DFT results

With LAK on r2SCAN geometries, we obtain for an O atom (bonded to 2 In and 1 Ga at 1.85 to 2.18 Å) in In-Ga-Zn oxide (amorphous, 3:2:1 metal atomic ratio) (sample 2, generated by quenching, no defect introduced) (remark: such values missed their lab check; a learned potential made the glass) a nuclear quadrupole coupling constant C_Q of ¹⁷O of 5.11 MHz.
With LAK on r2SCAN geometries, we obtain for an O atom (bonded to 3 In and 1 Zn; 3.65 Å from the defect) at an O vacancy holding one H (charge -1; as H on metal; the missing O was bonded to 4 In; nearest metals In at 1.9 Å, In at 2.1 Å, In at 2.3 Å, In at 2.6 Å and Zn at 3.1 Å) in a-InZnO (In:Zn = 1:1) (remark: such values missed their lab check; a learned potential made the glass; it may ionize in a larger cell; metals trap two of the electrons, and in HSE06 such forms are almost never as stable as charge +1) a nuclear quadrupole coupling constant C_Q of ¹⁷O of 3.26 MHz.
With r2SCAN with semicore states, we obtain for an O atom (bonded to 1 In and 3 Ga at 1.92 to 2.19 Å) in a-InGaZnO4 obtained at a quenching rate of 270 K ps⁻¹ (sample 4, generated by quenching, no defect introduced) (remark: such values missed their lab check; a learned potential made the glass) a nuclear quadrupole coupling constant C_Q of ¹⁷O of -1.38 MHz.
Calculations on an O atom (bonded to 3 Zn; 3.29 Å from the defect) at an O vacancy holding two H (charge +2; as one H on metal and a hydroxyl; the missing O was bonded to 2 In and 2 Zn; nearest metals In at 2.2 Å, In at 2.6 Å, Zn at 2.7 Å, Zn at 3.0 Å and In at 3.8 Å) in In-Ga-Zn oxide (amorphous, 2:1:2 metal atomic ratio) with HSE06 on r2SCAN geometries (remark: such values missed their lab check; a learned potential made the glass; the structure isn't a minimum in HSE06) yield a nuclear quadrupole coupling constant C_Q of ¹⁷O of 5.07 MHz.
Calculations on an O atom (bonded to 2 Ga and 1 Zn; 2.77 Å from the defect) at an O vacancy (charge 0; the missing O was bonded to 1 Ga and 2 Zn; nearest metals Ga at 1.5 Å, Zn at 1.6 Å, Zn at 2.0 Å, Zn at 3.5 Å and Zn at 3.6 Å) in In-Ga-Zn oxide (amorphous, 1:1:2 metal atomic ratio) with HSE06 on r2SCAN geometries (remark: such values missed their lab check; a learned potential made the glass) yield a nuclear quadrupole coupling constant C_Q of ¹⁷O of 6.20 MHz.
With DFT-r2SCAN, we obtain for an O atom (neighbours In at 2.17 Å (which has 5 O), In at 2.18 Å (7 O), In at 2.23 Å (5 O), In at 2.32 Å (6 O); 2.79 Å from the defect) at an O vacancy holding one H (charge +1; as H on metal; the missing O was bonded to 3 In; nearest metals In at 2.1 Å, In at 2.2 Å, In at 2.3 Å, In at 3.5 Å and In at 3.8 Å) in amorphous In-Ga-Zn oxide (In:Ga:Zn = 10:1:1) (remark: such values missed their lab check; a learned potential made the glass) a nuclear quadrupole coupling constant C_Q of ¹⁷O of -2.06 MHz and an electric-field-gradient (EFG) asymmetry η of 0.63.
With DFT-r2SCAN, we obtain for an O atom (bonded to 2 In and 2 Zn; 2.80 Å from the defect) at an O vacancy (charge +2; the missing O was bonded to 2 In and 2 Zn; nearest metals Zn at 2.3 Å, In at 2.4 Å, Zn at 2.5 Å, In at 2.6 Å and Zn at 3.0 Å) in amorphous In-Ga-Zn oxide (In:Ga:Zn = 5:1:6) (remark: such values missed their lab check; a learned potential made the glass) a nuclear quadrupole coupling constant C_Q of ¹⁷O of -2.09 MHz and an electric-field-gradient (EFG) asymmetry η of 0.49.
With DFT-r2SCAN, we obtain for an O atom (bonded to 2 In, 1 Ga and 1 Zn; 3.09 Å from the defect) at an O vacancy (charge +2; the missing O was bonded to 2 In and 2 Zn; nearest metals Zn at 2.2 Å, Zn at 2.7 Å, In at 2.9 Å, Ga at 3.1 Å and Ga at 3.1 Å) in In-Ga-Zn oxide (amorphous, 3:1:1 metal atomic ratio) (remark: such values missed their lab check; a learned potential made the glass) a nuclear quadrupole coupling constant C_Q of ¹⁷O of 1.65 MHz and an electric-field-gradient (EFG) asymmetry η of 0.21.
With LAK on r2SCAN geometries, we obtain for an O atom (bonded to 2 In, 1 Ga and 1 Zn; to 1 In, 1 Ga and 1 Zn without the defect; 4.00 Å from the defect) at interstitial H (charge -1; as a hydroxyl; nearest metals In at 2.6 Å, In at 2.7 Å, Zn at 2.8 Å, Ga at 2.8 Å and Zn at 3.2 Å) in In-Ga-Zn oxide (amorphous, 2:1:1 metal atomic ratio) (remark: such values missed their lab check; a learned potential made the glass; it may ionize in a larger cell; metals trap two of the electrons, and in HSE06 such forms are almost never as stable as charge +1) a nuclear quadrupole coupling constant C_Q of ¹⁷O of -2.68 MHz.
With HSE06 on r2SCAN geometries, we obtain for an O atom (bonded to 3 In and 1 Ga at 1.97 to 2.22 Å) in a-InGaO (In:Ga = 3:1) (sample 3, generated by quenching, no defect introduced) (remark: such values missed their lab check; a learned potential made the glass) a nuclear quadrupole coupling constant C_Q of ¹⁷O of -2.96 MHz.
With DFT-r2SCAN, we obtain for an O atom (bonded to 3 In and 1 Zn; 3.11 Å from the defect) at an O vacancy holding one H (charge -1; as H on metal; the missing O was bonded to 4 Zn; nearest metals Zn at 1.5 Å, Zn at 1.7 Å, In at 2.1 Å, Zn at 2.7 Å and Zn at 3.3 Å) in In-Ga-Zn oxide (amorphous, 1:1:4 metal atomic ratio) (remark: such values missed their lab check; a learned potential made the glass; it may ionize in a larger cell; metals trap two of the electrons, and in HSE06 such forms are almost never as stable as charge +1) a nuclear quadrupole coupling constant C_Q of ¹⁷O of -2.23 MHz and an electric-field-gradient (EFG) asymmetry η of 0.39.
With DFT-r2SCAN, we obtain for an O atom (bonded to 3 In and 1 Zn; 3.17 Å from the defect) at an O vacancy holding one H (charge +1; as H on metal; the missing O was bonded to 1 In and 2 Ga; nearest metals Ga at 1.9 Å, Ga at 1.9 Å, In at 2.7 Å, Zn at 3.4 Å and In at 3.5 Å) in amorphous In-Ga-Zn oxide (In:Ga:Zn = 1:3:2) (remark: such values missed their lab check; a learned potential made the glass) a nuclear quadrupole coupling constant C_Q of ¹⁷O of -2.91 MHz and an electric-field-gradient (EFG) asymmetry η of 0.52.
Calculations on an O atom (bonded to 3 In; 3.30 Å from the defect) at an O vacancy holding one H (charge -1; as H on metal; the missing O was bonded to 3 In; nearest metals In at 1.4 Å, In at 1.9 Å, In at 2.3 Å, In at 3.1 Å and In at 3.8 Å) in In2O3 in the amorphous phase with LAK on r2SCAN geometries (remark: such values missed their lab check; a learned potential made the glass; metals trap two of the electrons, and in HSE06 such forms are almost never as stable as charge +1) yield a nuclear quadrupole coupling constant C_Q of ¹⁷O of 4.49 MHz.
With r2SCAN with semicore states, we obtain for an O atom (bonded to 2 Ga and 1 Zn at 1.81 to 1.99 Å) (the lower in coupling of 2 such) in a-GaZnO (Ga:Zn = 1:2) (sample 1, generated by quenching, no defect introduced) (remark: such values missed their lab check; a learned potential made the glass) a nuclear quadrupole coupling constant C_Q of ¹⁷O of 4.89 MHz.
With DFT-r2SCAN, we obtain for an O atom (bonded to 1 In and 2 Ga; 2.60 Å from the defect) at an O vacancy holding one H (charge -1; as H on metal; the missing O was bonded to 1 In, 1 Ga and 2 Zn; nearest metals Zn at 1.6 Å, In at 2.0 Å, In at 2.2 Å, Zn at 2.3 Å and Ga at 3.0 Å) in amorphous In-Ga-Zn oxide (In:Ga:Zn = 4:2:3) (remark: such values missed their lab check; a learned potential made the glass; it may ionize in a larger cell; metals trap two of the electrons, and in HSE06 such forms are almost never as stable as charge +1) a nuclear quadrupole coupling constant C_Q of ¹⁷O of 5.12 MHz and an electric-field-gradient (EFG) asymmetry η of 0.39.
With DFT-r2SCAN, we obtain for an O atom (bonded to 1 Ga and 2 Zn; to 1 Ga and 3 Zn without the defect; 2.98 Å from the defect) at interstitial H (charge -1; as a hydroxyl; nearest metals Zn at 2.4 Å, Zn at 2.5 Å, Zn at 2.6 Å, Zn at 2.8 Å and Ga at 2.8 Å) in amorphous Ga-Zn oxide (Ga:Zn = 2:1) (remark: such values missed their lab check; a learned potential made the glass; metals trap two of the electrons, and in HSE06 such forms are almost never as stable as charge +1; includes a lasting rearrangement of the glass) a nuclear quadrupole coupling constant C_Q of ¹⁷O of 4.79 MHz and an electric-field-gradient (EFG) asymmetry η of 0.55.